First-principles data

r2SCAN predicts that the Ru_Al defect in ordered AlSb0.125As0.875 (space group F-43m) (ordered alloy, 16e, local environment 3As+1Sb, average bond 2.49 Å) (remark: this charge state isn't settled) has a d_NN(Ru–As) at q = -1 of 2.43 angstrom and a Ru off-site displacement, q = -1 of 0.12 angstrom. HSE06 gives the Ru_Al defect in luzonite Ga0.75Al0.25As (alloy with an ordered atomic arrangement) a d_NN(Ru–As) at q = +1 of 2.37 angstrom, a Ru off-site displacement, q = +1 of 0.01 angstrom, a d_NN(Ru–As) at q = 0 of 2.38 angstrom, a Ru off-site displacement, q = 0 of 0.12 angstrom, a d_NN(Ru–As) at q = -1 of 2.41 angstrom and a Ru off-site displacement, q = -1 of 0.01 angstrom.